diamond cubic silicon (Fd-3m), Se(Si), charge +1, spin 1/2, about Td symmetry, nucleus: Si with 4 Si at 2.36 Å, 4.5 Å from the atom with the most spin, mean of 6 alike
functional: r2SCAN on HSE06 geometries
N↑ − N↓ in the atom's Voronoi cell: 0.000 electrons

4H-silicon carbide, (C(i)–H(i)) defect complex, 4H polytype, charge 0, spin 1/2, about Cs symmetry, nucleus: Si with 4 C at 1.78 to 1.90 Å, 1.78 Å from the atom with the most spin
functional: DD-PBE0 on HSE06 geometries
N↑ − N↓ in the atom's Voronoi cell: 0.032 electrons

alpha-quartz SiO2 (P3221), Ge on Si's site next to a vacancy of O, charge +1, spin 1/2, about C1 symmetry, nucleus: Si with 4 O at 1.58 to 1.81 Å, part of the defect, 4.37 Å from the atom with the most spin
functional: DD-PBE0 on HSE06 geometries
remark: this charge is never the stable one
N↑ − N↓ in the atom's Voronoi cell: 0.001 electrons

monoclinic hafnium oxide, Mo(Hf), charge -2, spin 1, about C1 symmetry, nucleus: Hf with 7 O at 2.03 to 2.25 Å, 3.16 Å from the atom with the most spin
functional: PBEsol on HSE06 geometries
remark: this charge is never the stable one
N↑ − N↓ in the atom's Voronoi cell: -0.001 electrons

β-silicon nitride, (Ge(Si)–Va(N)) defect complex, charge 0, spin 1/2, on the N site with 3 Si at a mean 1.73 Å, about Cs symmetry, nucleus: Si with 3 N at 1.71 to 1.73 Å, 3.25 Å from the atom with the most spin
functional: HSE
N↑ − N↓ in the atom's Voronoi cell: 0.236 electrons
atomic s spin population ρ_s (PAW sphere): 0.041 electrons
site-projected net spin of p character (PAW sphere): 0.079 electrons
integrated d spin density inside the atomic PAW sphere: 0.010 electrons